Computed values

compound; space group; method; remark; E_form [eV/atom]
Ta₃ZrSi₄Te₄; I4mm, #107; rVV10; -; -0.38
Al₅N₂As₃; R3m, #160; rev-vdW-DF2; -; -0.51
MnCrCaP₂; I4̄m2, #119; r²SCAN; doubtful: it relaxed to a cell whose proportions differ from the given one's by over 8%; -0.77
GaNa₄I₅; I4/m, #87; SCAN; doubtful: it includes the strain energy of another functional's geometry; -1.34
CsAuS; Cmcm; MACE-MPA-0 (machine-learned potential); doubtful: it relaxed to a cell whose proportions differ from the given one's by over 8%; -0.80
TiSiC2; P-4m2; r²SCAN; -; -0.19
IrTa₃; Pm3̄n, #223; optB88-vdW; -; -0.48
Be3CdS2Se2; R3m; PBEsol; -; -0.76
CdBa₂Sb₂; Cmc2₁, #36; SevenNet-0 (machine-learned potential); -; -0.91
ZrIr2; Cmmm; LDA; -; -0.82
AlAu₄; I4/m, #87; PBEsol; -; -0.22
HgAg₂SiSe₂Te₂; Fmm2, #42; HSE06; doubtful: it includes the strain energy of another functional's geometry; -0.27